Computed values

Ta_Ti-doped TiO$_{2}$ anatase (I41/amd) at 3.12% Ti-site occupancy (9.1×10^20 cm^-3), periodic array of neutral dopants, at the undoped r2SCAN lattice, no spin-orbit coupling by TASK on r2SCAN geometries (remark: not checked against measurements) -> zone-folding-corrected Fermi velocity ratio v$_{F}$(doped)/v$_{F}$(undoped band) 1, fraction of spectral weight remaining in the unfolded band at the Fermi surface (FS) 99 %, fraction of the band's weight on tantalum at the Fermi surface 0.9 %, Fermi-surface band character from the original atom on the dopant site, before substitution 3.0 %
α-Ga2O3 (R-3c) with In on 6.25% of the Ga sites (2.6×10²¹ cm⁻³), periodic array of neutral dopants, at the undoped r2SCAN lattice, no spin-orbit coupling by DFT-r2SCAN (remark: not checked against measurements) -> CB group velocity divided by that of the pristine host, corrected for supercell folding and taken at the level one electron per impurity atom would reach 1, spectral weight retained by the unfolded CB at the energy that one electron per dopant would fill it to 98 %, relative In weight in conduction-band states at the one-electron-per-dopant filling level 5.9 %, site-projected conduction-band weight (replaced atom, before doping, at the level reached with one electron per dopant) 3.2 %
AlSb (F-43m) at 6.25% S occupancy of the Sb site (1.1×10²¹ S atoms per cm³), periodic array of neutral dopants, at the undoped r2SCAN+rVV10 lattice, no spin-orbit coupling by LAK on r2SCAN geometries (remark: not checked against measurements; its carriers are neither clearly free nor bound) -> CB group velocity divided by that of the pristine host, corrected for supercell folding and taken at the level one electron per impurity atom would reach 0.89, spectral weight retained by the unfolded CB at the energy that one electron per dopant would fill it to 58 %, relative S weight in conduction-band states at the one-electron-per-dopant filling level 7.6 %, site-projected conduction-band weight (replaced atom, before doping, at the level reached with one electron per dopant) 3.5 %
hexagonal 2H-WSe$_{2}$ (P63/mmc) with Se sites 2.08% occupied by O (6.7×10²⁰ dopants/cm³), bulk layered crystal, periodic array of neutral dopants, at the undoped r2SCAN+rVV10 lattice, no spin-orbit coupling by LAK on r2SCAN+rVV10 geometries (remark: not checked against measurements) -> CB group velocity divided by that of the pristine host, corrected for supercell folding and taken at the level one electron per impurity atom would reach 0.96, spectral weight retained by the unfolded CB at the energy that one electron per dopant would fill it to 92 %, relative O weight in conduction-band states at the one-electron-per-dopant filling level 0.2 %, site-projected conduction-band weight (replaced atom, before doping, at the level reached with one electron per dopant) 0.5 %
BP (F-43m) at 6.25% Se occupancy of the P site (2.7×10²¹ Se atoms per cm³), periodic array of neutral dopants, at the undoped r2SCAN lattice, no spin-orbit coupling by TASK on r2SCAN geometries (remark: not checked against measurements) -> zone-folding-corrected Fermi velocity ratio v$_{F}$(doped)/v$_{F}$(undoped band) 0.98, fraction of spectral weight remaining in the unfolded band at the Fermi surface (FS) 92 %, fraction of the band's weight on selenium at the Fermi surface 6.5 %, Fermi-surface band character from the original atom on the dopant site, before substitution 3.9 %
R3m InGaZnO$_{4}$ with 11.1% of the Ga atoms replaced by P (1.4×10²¹ cm⁻³), crystal with Ga and Zn in separate layers, periodic array of neutral dopants, at the undoped r2SCAN lattice, site symmetry m, no spin-orbit coupling by LAK on r2SCAN geometries (remark: not checked against measurements; another form is close in energy, and other methods may prefer it) -> zone-folding-corrected Fermi velocity ratio v$_{F}$(doped)/v$_{F}$(undoped band) 0.99, fraction of spectral weight remaining in the unfolded band at the Fermi surface (FS) 94 %, fraction of the band's weight on phosphorus at the Fermi surface 1.7 %, Fermi-surface band character from the original atom on the dopant site, before substitution 2.0 %
α-Ga2O3 (R-3c) with Ge on 3.12% of the Ga sites (1.3×10²¹ cm⁻³), periodic array of neutral dopants, at the undoped r2SCAN lattice, no spin-orbit coupling by TASK on r2SCAN geometries (remark: not checked against measurements) -> zone-folding-corrected Fermi velocity ratio v$_{F}$(doped)/v$_{F}$(undoped band) 0.99, fraction of spectral weight remaining in the unfolded band at the Fermi surface (FS) 93 %, fraction of the band's weight on germanium at the Fermi surface 7.0 %, Fermi-surface band character from the original atom on the dopant site, before substitution 1.7 %
AlAs (F-43m) at 6.25% C occupancy of the As site (1.4×10²¹ C atoms per cm³), periodic array of neutral dopants, at the undoped r2SCAN lattice, no spin-orbit coupling by HSE06 on r2SCAN geometries (remark: not checked against measurements) -> zone-folding-corrected Fermi velocity ratio v$_{F}$(doped)/v$_{F}$(undoped band) 1, fraction of spectral weight remaining in the unfolded band at the Fermi surface (FS) 87 %, fraction of the band's weight on carbon at the Fermi surface 1.4 %, Fermi-surface band character from the original atom on the dopant site, before substitution 5.1 %
BP (F-43m) with Be on 1.56% of the B sites (6.7×10²⁰ cm⁻³), periodic array of neutral dopants, at the undoped r2SCAN lattice, no spin-orbit coupling by DFT-r2SCAN (remark: not checked against measurements) -> zone-folding-corrected Fermi velocity ratio v$_{F}$(doped)/v$_{F}$(undoped band) 0.96, fraction of spectral weight remaining in the unfolded band at the Fermi surface (FS) 90 %, fraction of the band's weight on beryllium at the Fermi surface 2.6 %, Fermi-surface band character from the original atom on the dopant site, before substitution 0.7 %
2H polytype of MoSe$_{2}$ (P63/mmc) with sulfur replacing 6.25% of the selenium (2.0×10²¹ dopant atoms per cm³), bulk layered crystal, periodic array of neutral dopants, at the undoped r2SCAN+rVV10 lattice, no spin-orbit coupling by LAK on r2SCAN+rVV10 geometries (remark: not checked against measurements) -> CB group velocity divided by that of the pristine host, corrected for supercell folding and taken at the level one electron per impurity atom would reach 0.99, spectral weight retained by the unfolded CB at the energy that one electron per dopant would fill it to 98 %, relative S weight in conduction-band states at the one-electron-per-dopant filling level 1.3 %, site-projected conduction-band weight (replaced atom, before doping, at the level reached with one electron per dopant) 1.0 %
α-Ga2O3 (R-3c) with F on 2.08% of the O sites (1.3×10²¹ cm⁻³), periodic array of neutral dopants, at the undoped r2SCAN lattice, no spin-orbit coupling by LAK on r2SCAN geometries (remark: not checked against measurements) -> zone-folding-corrected Fermi velocity ratio v$_{F}$(doped)/v$_{F}$(undoped band) 1, fraction of spectral weight remaining in the unfolded band at the Fermi surface (FS) 98 %, fraction of the band's weight on fluorine at the Fermi surface 0.8 %, Fermi-surface band character from the original atom on the dopant site, before substitution 1.0 %
Al-substituted ZnTe (F-43m, 3.12% Al occupancy on the Zn site, 5.6×10²⁰ cm⁻³), periodic array of neutral dopants, at the undoped r2SCAN+rVV10 lattice, no spin-orbit coupling by HSE06 on r2SCAN geometries (remark: not checked against measurements) -> zone-folding-corrected Fermi velocity ratio v$_{F}$(doped)/v$_{F}$(undoped band) 0.99, fraction of spectral weight remaining in the unfolded band at the Fermi surface (FS) 96 %, fraction of the band's weight on aluminum at the Fermi surface 9.8 %, Fermi-surface band character from the original atom on the dopant site, before substitution 1.7 %